[r2SCAN] anatase TiO2, nitrogen-nitrogen pair (N(O)–N(O)), charge +2, Ci but nearly C2h symmetry: bond length N-N (at the defect) = 1.229 Å, net spin moment = 0 μB
[r2SCAN+rVV10] clean (001)-oriented monoclinic HfO2 surface, N atom (bonded to N) of intact adsorbed N2, coverage 0.95 × 10¹⁴ cm⁻² (remark: the surface is metastable, as it has a lower form): bond length N-N = 1.09 Å, height above the adsorbate-free surface's top heavy atom = 2.3 Å
[RPBE at r2SCAN's lattice] hexagonal La2O3, nitrogen-nitrogen pair (N(O)–N(O)), defect charge +2, pair on a 6-fold O site and a 4-fold O site, point group Cs: bond length N-N (at the defect) = 1.267 Å